Computed values

* tetragonal SrCaSn₂O₆ [P4/mmm, tetragonal]: SevenNet-l3i5 (machine-learned potential) (remark: without LO-TO splitting) ω_max(Γ) 763 cm^-1
* cubic ordered AlSb₀.₂₅P₀.₇₅ [P-43m, cubic], uniaxial strain ε = -1% along [001]: DFT (PBEsol) (remark: without LO-TO splitting) ω_max(Γ) 407 cm^-1
* rhombohedral ordered Mg₀.₅Zn₀.₅O [R3m, rhombohedral], (0001) plane strained biaxially by +0.8%: DFT (PBEsol) (remark: without LO-TO splitting) ω_max(Γ) 536 cm^-1
* rhombohedral SrGeSe₃ [R32, rhombohedral]: MACE-MPA-0 (machine-learned potential) (remark: without LO-TO splitting) ω_max(Γ) 200 cm^-1